Crystal, Symmetry, Method, Permittivity at 633 nm (ε1), Permittivity at 633 nm (ε2)
Pd2Au2In, C2/m, r2SCAN meta-GGA, -6.3, 12
base-centered orthorhombic (BCO) TiNi, -, r2SCAN meta-GGA, 2.3, 22
EuNi2Ge2, I4/mmm, r2SCAN meta-GGA, -1.5, 9.0
TaWCr2, "Fm-3m, no. 225", r2SCAN meta-GGA, 8.9, 27